Q: What does PBE+D3 give for AlGaAs2 in P4/mmm?
A: The C13 is 41.91 GPa, the C33 is 153.2 GPa, the C44 is 8.52 GPa and the Poisson's ratio νH in the Hill approximation is 0.372.

Task: estimate the PBE+D3(BJ) result for trigonal Ga4SSe2Te in P3m1, #156.
Answer: C13 11.75 GPa, C33 35.69 GPa and C44 11.64 GPa

Q: What does DFT-r2SCAN give for rhombohedral Ga5N6Sc in R3, #146?
A: The C13 is 112.9 GPa, the C33 is 295.6 GPa, the C44 is 86.50 GPa, the Poisson's ratio νH in the Hill approximation is 0.290, the speed of sound (longitudinal, polycrystalline) is 7.372 km s⁻¹ and the transverse elastic wave velocity in the polycrystal is 4.008 km s⁻¹.

Q: What does DFT-PBEsol give for tetragonal CsLaMoO5 in P4/nmm, #129?
A: The C13 is 19.50 GPa, the C33 is 34.63 GPa, the C44 is 2.51 GPa and the Poisson's ratio νH in the Hill approximation is 0.374.

Task: estimate the DFT-PBEsol result for tetragonal ordered Sc0.5Al0.5N in P-4m2, #115.
Answer: C13 144.1 GPa, C33 226.9 GPa, C44 69.92 GPa, Poisson's ratio νH in the Hill approximation 0.346, speed of sound (longitudinal, polycrystalline) 8.556 km s⁻¹ and transverse elastic wave velocity in the polycrystal 4.148 km s⁻¹

Task: estimate the DFT-PBEsol result for tetragonal O6Pb2SnTi in P4mm, #99.
Answer: C13 84.57 GPa, C33 131.0 GPa, C44 39.44 GPa, Poisson's ratio νH in the Hill approximation 0.306, speed of sound (longitudinal, polycrystalline) 4.778 km s⁻¹ and transverse elastic wave velocity in the polycrystal 2.526 km s⁻¹

Measurements on ScAlO3 (Pnma) find a longitudinal speed of sound of 9.25 km/s (polycrystal, bulk density 4.15 g/cm3). Measurements on ScAlO3 (perovskite, Pnma) find a transverse speed of sound of 5.72 km/s (isotropic aggregate).
Task: estimate the DFT-PBEsol result for ScAlO3 in R3c.
Answer: C13 99.52 GPa, C33 251.1 GPa, C44 104.1 GPa, Poisson's ratio νH in the Hill approximation 0.269, speed of sound (longitudinal, polycrystalline) 8.951 km s⁻¹ and transverse elastic wave velocity in the polycrystal 5.029 km s⁻¹

Task: estimate the DFT-PBE result for tetragonal CsF2IPb in P4/mmm, #123.
Answer: C13 7.34 GPa, C33 39.48 GPa, C44 3.35 GPa and Poisson's ratio νH in the Hill approximation 0.322